am-Ga2O3, O atom (of those within 4 Å) whose 1s level changes most at an O vacancy (charge +2) / LAK on r2SCAN geometries (remark: such values missed their lab check; a learned potential made the glass; some sites aren't minima in HSE06; some sites include a lasting rearrangement of the glass) / site-averaged magnitude of C_Q for ¹⁷O (39 sites) 5.28 MHz / unsigned ¹⁷O QCC (C_Q), min. over 39 sites 3.38 MHz / ¹⁷O C_Q magnitude (max of 39 sites) 7.37 MHz / spread (1 s.d.) in the absolute value of the nuclear quadrupole coupling constant C_Q of ¹⁷O among 39 sites 1.03 MHz / mean magnitude of the nuclear quadrupole coupling constant C_Q of ¹⁷O over the 34 sites bonded to 3 Ga 5.43 MHz / mean magnitude of the nuclear quadrupole coupling constant C_Q of ¹⁷O over the 3 sites bonded to 4 Ga 3.74 MHz
amorphous In-Ga-Zn oxide (In:Ga:Zn = 2:3:1), O atom (of those within 4 Å) whose 1s level changes most at an O vacancy holding one H (charge -1; with two electrons trapped on metals) / r2SCAN (remark: such values missed their lab check; a learned potential made the glass; some sites may ionize in a larger cell; some sites aren't minima in HSE06; some sites include a lasting rearrangement of the glass; most sites are probably less stable than at charge +1) / ¹⁷O NQCC magnitude abs(C_Q), averaged over the 6 sites where it is bonded to 2 In, 1 Ga and 1 Zn 2.66 MHz / absolute value of C_Q(¹⁷O), averaged over the 3 sites with 1 In + 2 Ga coordination 5.57 MHz / ¹⁷O NQCC magnitude abs(C_Q), averaged over the 3 sites where it is bonded to 1 In, 1 Ga and 1 Zn 3.94 MHz
amorphous Ga-Zn oxide (Ga:Zn = 2:1), O atom (of those within 4 Å) whose 1s level changes most at an O vacancy (charge 0) / LAK on r2SCAN geometries (remark: such values missed their lab check; a learned potential made the glass; some sites include a lasting rearrangement of the glass) / absolute value of C_Q(¹⁷O), averaged over the 3 sites with 1 Ga + 3 Zn coordination 3.30 MHz
amorphous InGaZnO_x (In/Ga/Zn molar ratio 1/1/4), hydroxyl's O at interstitial H (charge -1; with two electrons trapped on metals) / HSE06 on r2SCAN geometries (remark: such values missed their lab check; a learned potential made the glass; most sites may ionize in a larger cell; some sites aren't minima in HSE06; some sites include a lasting rearrangement of the glass; most sites are probably less stable than at charge +1) / site-averaged magnitude of C_Q for ¹⁷O (26 sites) 5.39 MHz / unsigned ¹⁷O QCC (C_Q), min. over 26 sites 2.72 MHz / ¹⁷O C_Q magnitude (max of 26 sites) 7.75 MHz / spread (1 s.d.) in the absolute value of the nuclear quadrupole coupling constant C_Q of ¹⁷O among 26 sites 1.22 MHz / absolute value of C_Q(¹⁷O), averaged over the 5 sites with 1 Ga + 2 Zn coordination 5.36 MHz / absolute value of C_Q(¹⁷O), averaged over the 3 sites with 1 In + 1 Zn coordination 6.19 MHz
amorphous In-Ga-Zn oxide (In:Ga:Zn = 1:4:1), O atom (of those within 4 Å) whose 1s level changes most at interstitial H (charge -1) / HSE06 on r2SCAN geometries (remark: such values missed their lab check; a learned potential made the glass; some sites include a lasting rearrangement of the glass; most sites probably have a lower form) / site-averaged magnitude of C_Q for ¹⁷O (32 sites) 4.64 MHz / unsigned ¹⁷O QCC (C_Q), min. over 32 sites 1.94 MHz / ¹⁷O C_Q magnitude (max of 32 sites) 6.52 MHz / spread (1 s.d.) in the absolute value of the nuclear quadrupole coupling constant C_Q of ¹⁷O among 32 sites 1.22 MHz / absolute value of C_Q(¹⁷O), averaged over the 6 sites with 2 Ga + 1 Zn coordination 5.29 MHz / mean magnitude of the nuclear quadrupole coupling constant C_Q of ¹⁷O over the 4 sites bonded to 3 Ga 5.30 MHz
amorphous In-Zn oxide (In:Zn = 1:5), O atom (of those within 4 Å) whose 1s level changes most at interstitial H (charge -1) / LAK on r2SCAN geometries (remark: such values missed their lab check; a learned potential made the glass; some sites aren't minima in HSE06; some sites include a lasting rearrangement of the glass; most sites probably have a lower form) / mean magnitude of the nuclear quadrupole coupling constant C_Q of ¹⁷O over the 7 sites bonded to 4 Zn 2.55 MHz
amorphous InGaO_x (In/Ga = 2/1), O atom (of those within 4 Å) whose 1s level changes most at an O vacancy holding two H (charge 0) / HSE06 on r2SCAN geometries (remark: such values missed their lab check; a learned potential made the glass; some sites aren't minima in HSE06; some sites include a lasting rearrangement of the glass) / site-averaged magnitude of C_Q for ¹⁷O (8 sites) 3.70 MHz / unsigned ¹⁷O QCC (C_Q), min. over 8 sites 1.67 MHz / ¹⁷O C_Q magnitude (max of 8 sites) 5.74 MHz / spread (1 s.d.) in the absolute value of the nuclear quadrupole coupling constant C_Q of ¹⁷O among 8 sites 1.52 MHz
amorphous InGaZnO_x (In/Ga/Zn molar ratio 2/1/1), O atom (of those within 4 Å) whose 1s level changes most at interstitial H (charge -1) / r2SCAN (remark: such values missed their lab check; a learned potential made the glass; some sites aren't minima in HSE06; some sites include a lasting rearrangement of the glass; most sites probably have a lower form) / site-averaged magnitude of C_Q for ¹⁷O (32 sites) 3.70 MHz / unsigned ¹⁷O QCC (C_Q), min. over 32 sites 1.35 MHz / ¹⁷O C_Q magnitude (max of 32 sites) 5.56 MHz / spread (1 s.d.) in the absolute value of the nuclear quadrupole coupling constant C_Q of ¹⁷O among 32 sites 1.22 MHz / absolute value of C_Q(¹⁷O), averaged over the 6 sites with 2 In + 1 Zn coordination 4.21 MHz
amorphous InZnO_x (In/Zn = 1/1), O atom (of those within 4 Å) whose 1s level changes most at an O vacancy holding one H (charge +1) / LAK on r2SCAN geometries (remark: such values missed their lab check; a learned potential made the glass; some sites aren't minima in HSE06; some sites include a lasting rearrangement of the glass) / absolute value of C_Q(¹⁷O), averaged over the 3 sites with 1 In + 3 Zn coordination 2.51 MHz
InGaZnO4 quenched into the amorphous state at 3 K ps⁻¹, O atom (of those within 4 Å) whose 1s level changes most at an O vacancy holding two H (charge 0) / r2SCAN (remark: such values missed their lab check; a learned potential made the glass; some sites include a lasting rearrangement of the glass) / site-averaged magnitude of C_Q for ¹⁷O (8 sites) 4.47 MHz / unsigned ¹⁷O QCC (C_Q), min. over 8 sites 2.15 MHz / ¹⁷O C_Q magnitude (max of 8 sites) 6.19 MHz / spread (1 s.d.) in the absolute value of the nuclear quadrupole coupling constant C_Q of ¹⁷O among 8 sites 1.57 MHz
amorphous InGaO_x (In/Ga = 3/1), hydroxyl's O at interstitial H (charge -1; with two electrons trapped on metals) / LAK on r2SCAN geometries (remark: such values missed their lab check; a learned potential made the glass; most sites may ionize in a larger cell; some sites aren't minima in HSE06; some sites include a lasting rearrangement of the glass; most sites are probably less stable than at charge +1) / site-averaged magnitude of C_Q for ¹⁷O (32 sites) 5.57 MHz / unsigned ¹⁷O QCC (C_Q), min. over 32 sites 1.40 MHz / ¹⁷O C_Q magnitude (max of 32 sites) 7.72 MHz / spread (1 s.d.) in the absolute value of the nuclear quadrupole coupling constant C_Q of ¹⁷O among 32 sites 1.30 MHz / mean magnitude of the nuclear quadrupole coupling constant C_Q of ¹⁷O over the 13 sites bonded to 2 In 6.15 MHz / absolute value of C_Q(¹⁷O), averaged over the 5 sites with 2 In + 1 Ga coordination 5.99 MHz
amorphous InGaZnO_x (In/Ga/Zn molar ratio 3/2/1), hydroxyl's O at interstitial H (charge +1) / HSE06 on r2SCAN geometries (remark: such values missed their lab check; a learned potential made the glass; some sites include a lasting rearrangement of the glass) / site-averaged magnitude of C_Q for ¹⁷O (32 sites) 5.52 MHz / unsigned ¹⁷O QCC (C_Q), min. over 32 sites 4.19 MHz / ¹⁷O C_Q magnitude (max of 32 sites) 7.24 MHz / spread (1 s.d.) in the absolute value of the nuclear quadrupole coupling constant C_Q of ¹⁷O among 32 sites 0.78 MHz / absolute value of C_Q(¹⁷O), averaged over the 3 sites with 1 Ga + 1 Zn coordination 6.42 MHz / mean magnitude of the nuclear quadrupole coupling constant C_Q of ¹⁷O over the 4 sites bonded to 2 In 5.58 MHz
amorphous InZnO_x (In/Zn = 1/3), O atom (of those within 4 Å) whose 1s level changes most at interstitial H (charge -1) / LAK on r2SCAN geometries (remark: such values missed their lab check; a learned potential made the glass; some sites may ionize in a larger cell; some sites aren't minima in HSE06; some sites include a lasting rearrangement of the glass; most sites probably have a lower form) / mean magnitude of the nuclear quadrupole coupling constant C_Q of ¹⁷O over the 5 sites bonded to 4 Zn 2.73 MHz